Calculated properties

GGA-PBE run on rocksalt LiCl, (110) surface, film 3.6 angstroms in thickness finished: ionization potential = 7.08 eV
MACE-MPA-0 (machine-learned potential) run on In2PSb (R3m), neutral Sb vacancy (site 1 of 2), 32-atom cell, from the pure elements finished: formation energy E_f = 0.92 eV
LDA run on monoclinic Sb4S3Se3 (Pm, monoclinic) finished: cell volume per atom = 24.7 A^3/atom
PET-MAD-S 1.6+D3(BJ) (machine-learned potential) run on rhombohedral In2TeSe (R3m, rhombohedral) finished: Hill-averaged shear modulus G_H = 14.37 GPa, Hill-averaged Young's modulus = 36.58 GPa, C11 = 61.86 GPa, C12 = 19.98 GPa, C13 = 12.55 GPa, C33 = 37.22 GPa
GGA-PBE run on monoclinic Cd5HgSe3Te3 (Cm, monoclinic), (010) surface, film 13.4 angstroms in thickness finished: CBM depth below vacuum = 4.38 eV
r²SCAN run on GeSi3 (P1) finished: theoretical largest spacing between adjacent energy levels near the Fermi level = 0.711 eV, theoretical energy of the lowest unoccupied state relative to the highest occupied state = 0.711 eV
PBE0@PBE run on Al2SeS (Pmn21), (100) surface, 9.4 Å film finished: ionization potential = 5.98 eV
r²SCAN run on galena (PbS) (Fm-3m), neutral S-on-Pb antisite, 32-atom cell, Pb-rich (remark: doubtful: it includes the strain energy of another functional's geometry) finished: formation energy E_f = 4.51 eV